{"compound": "bare Mo(110)", "system": "one impact of a neutral 75 eV Ar atom, incident along the normal, aimed at a point 0.1 Å from the highest Mo atom, on a line that passes 0.10 Å from Mo at the top and 1.47 Å from Mo 2.1 Å below the top, slab at 0 K, at the moment of the greatest force on the projectile", "method": "PBEsol on r²SCAN geometries", "remark": "not checked against measurements; one trajectory, not a mean", "E_pot relative to the resting slab plus the isolated projectile [eV]": 52.87}